Q: What does PBE0-D3(BJ) give for the gas-phase reaction FeCpMe(CO)2 → FeMe(CO)2 + Cp?
A: The shortest Fe-C bond to the ligand that leaves, measured in the reactant before dissociation is 2.091 Å, the upper end of the range of Fe–C distances to the leaving ligand in the optimized reactant structure is 2.100 Å, the total WMBO to the leaving ligand is 1.23, the Bader charge of the leaving ligand in the reactant is -0.22 e and the electronic dissociation energy to unrelaxed fragments is 503 kJ/mol.

Task: estimate the PBE0-D3(BJ) result for the gas-phase reaction Fe(chd)(CO)3 → Fe(CO)3 + chd (chd: 1,3-cyclohexadiene).
Answer: shortest Fe-C bond to the ligand that leaves, measured in the reactant before dissociation 2.032 Å, upper end of the range of Fe–C distances to the leaving ligand in the optimized reactant structure 2.087 Å, total WMBO to the leaving ligand 1.46, Bader charge of the leaving ligand in the reactant -0.23 e and electronic dissociation energy to unrelaxed fragments 435 kJ/mol

Task: estimate the PBE0-D3(BJ) result for the gas-phase reaction Fe(C6H6)(dmbd) → Fe(C6H6) + dmbd (dmbd: 2,3-dimethylbutadiene).
Answer: shortest Fe-C bond to the ligand that leaves, measured in the reactant before dissociation 1.996 Å, upper end of the range of Fe–C distances to the leaving ligand in the optimized reactant structure 2.030 Å, total WMBO to the leaving ligand 1.92, Bader charge of the leaving ligand in the reactant -0.51 e and electronic dissociation energy to unrelaxed fragments 420 kJ/mol